{"formula": "Cu", "sg": "Fm-3m", "case": "substitutional Re on the Cu site at the 1/2⟨110⟩ 60° dislocation, Burgers vector b = 1/2⟨110⟩, ξ = ⟨110⟩, glide on (111), linear defect density of 1 per 7.6 Å", "xc": "PBEsol", "dNN(Re) in the bulk [angstrom]": 2.54, "net charge on the rhenium atom from Löwdin population analysis, in the bulk [e]": -0.62}